First-principles data

TASK on r2SCAN geometries predicts that Si₃Ge (P-4m2) doped with aluminum to 7.5×10²⁰ cm⁻³ (2.08% of the silicon sites) (ordered alloy, periodic array of neutral dopants, site beside 2 Si and 2 Ge, at the undoped r2SCAN lattice, site symmetry mm2, no spin-orbit coupling) (remark: not checked against measurements; another form is close in energy, and other methods may prefer it) has a free holes per dopant of 1.

r2SCAN on r2SCAN+rVV10 geometries predicts that 2H-WSe₂:Ta (P63/mmc, 12.5% W-site substitution, [Ta] = 2.0×10²¹ cm⁻³) (neutral dopants periodically arranged in the layered bulk, cell fixed to the undoped r2SCAN+rVV10 one, spin-orbit interaction omitted) (remark: not checked against measurements) has a free holes per dopant of 1.